## Li2Pd3B (P4332, #212), geometry optimized at the r²SCAN level
LAK + Boltzmann transport with a constant mean free path results
remark: the same calculation in r2SCAN missed its lab check
apparent carrier conc. n_Hall at 295 K (from magnitude of avg. RH): 0.931 ×10²² cm⁻³
Hall mobility per nm of mean free path at 295 K: 2.80 cm²/Vs

## a-InGaZnO4 cooled at a rate of 3 × 10¹² K/s, 22 non-hydroxyl O atoms (those within 4 Å of the defect) at an O vacancy holding two H (charge +2; as one H on metal and a hydroxyl; the missing O was bonded to 2 In, 1 Ga and 1 Zn; nearest metals Ga at 1.9 Å, Zn at 2.1 Å, In at 2.3 Å, In at 2.5 Å and Zn at 3.3 Å)
r2SCAN results
remark: not checked against measurements; a learned potential made the glass; without the cell's charged background, about 0.2 eV higher per unit of positive charge
average O 1s XPS binding-energy shift (initial-state approximation, referenced to the same atoms without the defect): 0.21 eV

## SrPtSb (P-6m2, #187), geometry optimized at the r²SCAN level
HSE06 results
remark: without dispersion, so weakly bound layers or chains may lie too far apart
ρλ along the a axis at constant λ: 13.6 ×10⁻¹⁶ Ω m²
resistivity–mean free path product for transport along c, constant-λ approximation: 27.4 ×10⁻¹⁶ Ω m²
ρλ product (constant mean free path, from the direction-averaged conductivity): 16.3 ×10⁻¹⁶ Ω m²

## disordered RuO2 adlayer on Ru(0001) with surface OH coverage of 3.8 per nm² (model of native RuOx on Ru), tetrakis(dimethylamido)hafnium adsorbed, 1.57 nm² surface unit cell, gas-phase pressure of 10 Pa
transition-state theory on r2SCAN+rVV10 results
remark: not checked against measurements; a structure isn't fully relaxed; includes a change of the surface's moments; includes a rearrangement of the surface; one patch of a glass that a learned potential made
log10 of the equilibrium fractional coverage of the molecular (non-dissociated) precursor state at 250 °C, ignoring its reactions: 0.0

## polar o-HfO2 co-doped with cation-site La (12.5%) and anion-site F (6.25%), zero stress, one Hf28La4O60F4 SQS supercell, best unconstrained minimum-energy path found for switching 32 f.u.
r2SCAN+rVV10 results
average volume per cation in the transition-state structure: 35.11 Å³
theoretical VBM–CBM gap (at the transition state): 4.78 eV

## HfZrO4 (P21, #4), W replacing Hf (W_Hf), ordered phase of the alloy
HSE06 results
shortest W–O bond length, q = +2: 1.81 Å
off-center distance of the W dopant, charge state +2: 0.03 Å
shortest W–O bond length, q = +1: 1.93 Å
off-center distance of the W dopant, charge state +1: 0.03 Å
shortest W–O bond length, q = 0: 2.04 Å
off-center distance of the W dopant, charge state 0: 0.05 Å

## CaPtSi (Pnma), r2SCAN structure, axes b < a < c
r2SCAN + spin-orbit coupling + Boltzmann transport with a constant mean free path results
remark: not checked against measurements
[ρ(B) − ρ(0)]/ρ(0) (orbital, B ⊥ J, mean of three axes, Bλ = 100 T nm): 2.2 %
[ρ(B) − ρ(0)]/ρ(0) (orbital, B ⊥ J, mean of three axes, Bλ = 1000 T nm): 49 %
longitudinal orbital magnetoresistance Δρ/ρ at Bℓ = 100 T nm, averaged over three axes: 0.53 %
longitudinal orbital magnetoresistance Δρ/ρ at Bℓ = 1000 T nm, averaged over three axes: 14 %

## interstitial Cl in amorphous In-Zn oxide (In:Zn = 2:1), at a site where it rests at charge -1 as a chloride ion, with Cl bonded to In at 2.60 Å, In at 2.81 Å, In at 2.86 Å, In at 2.86 Å, Fermi level at the conduction band minimum, against ½Cl2
HISS results
remark: a learned potential made the glass; not checked against measurements; one site in one model
formation energy in charge state -1: -1.34 eV

## free-standing ZrO2 slab (parent phase: polar orthorhombic Pca21, orientation: (111), cation layers: 8), polarization along c, H2O adsorbed on both sides, 4 per side per 46 Å² surface cell
LDA on r2SCAN+rVV10 geometries results
remark: the same calculation in r2SCAN+rVV10 missed its lab check; includes the effect of the field from its faces' net charge
binding energy per adsorbed H2O relative to the pristine film (negative for favorable binding): -1.523 eV

## isolated neutral Tl–Bi atom pair, lowest state identified, atoms colliding head-on, vs. initial relative kinetic energy
scalar-relativistic MP2 results
remark: not checked against measurements; lacks spin-orbit coupling, which matters here
apsis of the collision at 1 eV: 2.219 Å
apsis of the collision at 3 eV: 2.074 Å
apsis of the collision at 10 eV: 1.852 Å
apsis of the collision at 30 eV: 1.614 Å
apsis of the collision at 100 eV: 1.337 Å

## MoSi2(10-11) surface reaction CNH* → CN* + H* (hexagonal crystal structure, Si-terminated slab)
rev-vdW-DF2 results
remark: this method missed its lab check
activation energy (Ea) relative to the adsorbed reactant state: 1.18 eV

## cubic Y2O3 (Ia-3), interstitial Li, in the lowest form on its migration path
HSE06 results
remark: not checked against measurements
lowest eigenvalue of the elastic dipole tensor in charge state +1, with the Fermi level at the VBM (positive for lattice expansion): 2.2 eV
second-largest principal value of the elastic dipole tensor Pij at q = +1 with the Fermi level at the valence band edge (positive sign for expansion): 3.0 eV
maximum eigenvalue of the elastic dipole tensor Pij for q = +1 and EF = E_VBM (positive = expansive): 5.1 eV

## the gas-phase dissociation SnH2(tBu) → SnH2 + tBu
PBE0-D3(BJ)//ωB97X-D3(BJ) results
remark: not checked against measurements
bond strength (BDE, 0 K): 1.29 eV

## initially bare Cu(111), after adsorbing 6.1 F per nm², 0.66 nm² cell
rev-vdW-DF2//r2SCAN+rVV10 results
remark: r2SCAN+rVV10 missed its lab check on level shifts
vacuum level relative to the Fermi level: 6.02 eV
work function change relative to the unmodified surface: 0.96 eV

## Sc3TlC (Pm-3m), r2SCAN structure
LAK results
remark: its Fermi surface is small, so slight doping could change this greatly
average Fermi velocity: 2.50 ×10⁵ m/s

## adsorbate-free Ru(0001), etch step CF4(g) → CF3 (on 1 Ru) + F (on 3 Ru) (CF4 breaking its C-F bond), lateral cell area of 1.01 nm²
r2SCAN+rVV10 results
F-C separation at the saddle point (bond broken in the reaction): 2.00 Å
lower bound on ν‡, the imaginary frequency at the saddle point: 342 cm^-1

## zincblende SiC, Sb replacing C (Sb_C), Δμi = 0 for all elements, relative to the elemental phases
rev-vdW-DF2 with HSE06 band edges results
remark: not converged with the cell's size; not checked against measurements
formation energy with the Fermi level at midgap: 6.45 eV
preferred defect charge q with the electron chemical potential at mid-gap: 1 e

## fluorine-doped silicate glass (SiOF) with 7 at% F (Si36F8O68 supercell), reaction Si-O + H2 → Si-H + H-O of one molecule with one Si-O bond, one site chosen for a low TS energy: bond length 1.62 Å, Si under attack bound to 1 F and 3 O, departing O bound to 2 Si, ∠Si–O–Si = 135°
r2SCAN on r2SCAN+rVV10 geometries results
remark: barely checked against measurements; the glass is a bond-switching model; probably about 0.2 eV too low, to judge by coupled cluster on molecules
ETS (vs. free gas + empty glass): 2.41 eV
barrier to reaction from the molecule's energetically most favourable state beside the bond: 2.44 eV

## gaseous SnMe(OH), name: hydroxo(methyl)tin
ωB97X-D3(BJ) results
Sn Hirshfeld charge: 0.42 e
methyl ligand charge (Hirshfeld): -0.16 e
Hirshfeld charge on the hydroxyl group: -0.25 e

## the aqueous cleavage of the Si-O bond of Si(CH3)3-OSiH3 (a cluster model of a low-k organosilicate) by HF with H3PO4, 3 further explicit waters, etchant at 1 mol/L, its parts already together, direct path with no adduct
ωB97M-V/C-PCM//B3LYP-D4 results
remark: this method missed its lab check
reactant-complex free energy at 25 °C, referenced to the free reactants: 30.0 kJ mol⁻¹
Gibbs free energy of the transition state (Si–F formation, Si–O cleavage, 4 H transfers) relative to the separated reactants at 25 °C: 118.0 kJ mol⁻¹
ΔG of the product complex vs. separated reactants (25 °C): 32.7 kJ mol⁻¹

## t-phase Hf0.5Zr0.5O2 (space group P42/nmc) with 6.25 cation% Si, in-plane cell vectors of the polar phase's (001) plane scaled by +2% biaxial strain, own orientation of lowest energy, one special quasi-random Hf15Zr15Si2O64 cell
PBEsol results
remark: the same calculation in r2SCAN+rVV10 missed its lab check; the tetragonal cell is distorted, and is tetragonal only on average
mean static dielectric constant at fixed strain: 22.2
static permittivity normal to the film at fixed strain, with its fourfold axis in the film's plane: 24.5
lowest eigenvalue of the clamped static dielectric tensor: 18.8
middle principal static relative permittivity at fixed strain: 23.2
ε_max^S (static, largest principal value): 24.7

## baddeleyite-type HfO2, C interstitial defect (C_i), total spin moment of 1 μB in the +3 charge state and 0 μB in the +2 charge state, with a metastable structure in the +2 charge state
DD-r2SCAN + one-dimensional multiphonon theory with HSE06 coupling results
remark: one charge is never the lowest (negative U); the host also self-traps holes; the repulsion is overstated; depends on where the coupling is taken; such values missed their lab check badly, and real capture can be far faster
σp (direct multiphonon, 300 K, q = +2): 3.7e-21 cm²

## interstitial H in amorphous In-Ga-Zn oxide (In:Ga:Zn = 5:1:3), 168-atom sample no. 5, Fermi level at the conduction band minimum, against ½H2
DD-PBE0 results
remark: a learned potential made the glass; not checked against measurements
lowest defect formation energy over all sites, charge state +1: -1.34 eV
minimum E_form over sites (q = -1, non-hydride structures omitted at q = -1): 0.72 eV
lowest formation energy over all sites for a hydroxyl next to two trapped electrons at charge -1: 0.07 eV

## single Rh adatom at a B-type step on Rh(111) with Sn in every other edge site
transition-state theory on r2SCAN+rVV10 with PBEsol's prefactor results
remark: this method missed its lab check on barriers; the adatom is metastable, as it's lower once it enters or rearranges the surface; the slab's magnetism may be an artefact; the added element's arrangement is assumed
intralayer hop rate per path on the terrace, 25 °C: 1.5e+09 s⁻¹
intralayer hop rate per path on the terrace, 100 °C: 6.6e+09 s⁻¹
intralayer hop rate per path on the terrace, 250 °C: 3.5e+10 s⁻¹
intralayer hop rate per path on the terrace, 400 °C: 8.7e+10 s⁻¹

## Al(CH3)2Cl + SiH2Cl2 → Al(SiHCl2)(CH3)2 + HCl silylation transition state in the gas phase, via the spin-singlet route
ωB97X-D3(BJ) results
magnitude of ν_imag: 369 cm^-1
Hirshfeld partial charge summed over the first reactant's atoms: 0.03 e

## gas-phase reaction HfCp(OEt)3 → HfCp(OEt)2 + OEt
a collision-limit estimate on ωB97M-V//PBE0-D3(BJ) results
remark: not checked against measurements
log10 of the upper-bound first-order rate constant (s⁻¹) in the high-pressure limit at 200 °C: -31.2
log10 of the upper-bound first-order rate constant (s⁻¹) in the high-pressure limit at 300 °C: -22.1
log10 of the upper-bound first-order rate constant (s⁻¹) in the high-pressure limit at 400 °C: -15.8

## [GeF3]- (solvent: water), trigonal pyramid, spin singlet
B3LYP-D4/C-PCM with 12 explicit outer waters results
average Ge–F bond length: 1.889 Å
number of H-bonds donated to outer-shell waters: 0.00
nHB accepted from outer-shell waters: 5

## splitting of the Si–N linkage of Si(OSiH3)2(OH)-NHSiH3 (a molecular model of silicon oxynitride) by a molecule of HF in aqueous media, associative pathway, 3 additional explicit waters, etchant concentration 1 mol/L
PBE0-D3(BJ)/SMD//B3LYP-D4 results
remark: this method missed its lab check; in ωB97M-V/SMD it lies below a neighboring minimum, so is no barrier from that side
G(TS2) − G(separated reactants) for H transfer at 25 °C: 43.2 kJ mol⁻¹

## W on Mo's site in amorphous MoN, mean over sites
PBEsol on r2SCAN geometries results
remark: not checked against measurements; a learned potential made the glass
substitutional defect formation energy (bulk W and bulk Mo reservoirs): 0.25 eV

## interstitially incorporated Sb in amorphous WN, initial guess: largest voids, structure relaxed, mean across sites
PBEsol on r2SCAN geometries results
remark: the same calculation in r2SCAN missed its lab check; a learned potential made the glass; a lower path may be missing; the glass settled further at some sites; single hops understate the barrier to diffusion
lowest hopping barrier (single jump): 2.41 eV
solution energy at the easiest hop's saddle against bulk Sb: 3.79 eV

## gas-phase dissociative ionization e⁻ + Co(allyl)(CO) → Co(allyl) + CO⁺ + 2 e⁻
r2SCAN-D4//ωB97X-D3(BJ) results
remark: not checked against measurements
Eth (thermochemical, 0 K): 16.30 eV

## C (Fd-3m), interstitial Fe, charge -2, no free-carrier scattering, 1e20 defects/cm³
r2SCAN + T-matrix and Boltzmann transport results
remark: this method missed its lab check on dopants that give free carriers
lattice thermal conductivity suppression (1 − κL/κL,0) at 300 K: 82 %
300 K thermal resistivity rise due to defects: 2.0 m K/kW